Simulation summary

Q: What does PBEsol on HSE06 geometries give for boron on the nitrogen site (B_N) in h-BN [P63/mmc, no. 194] (at the measured lattice, charge -1, spin 1/2, about C3v symmetry, nucleus: B with 3 N at 1.46 Å, 2.93 Å from the atom with the most spin, mean of 3 alike)?
A: The ¹¹B Fermi contact term A_iso is 0.71 MHz, the dipolar hyperfine coupling T of ¹¹B (A∥ = a_iso + 2T) is 1.14 MHz, the boron-11 quadrupole coupling constant (QCC) is 3.45 MHz and the Voronoi spin population of the atom is 0.018 electrons.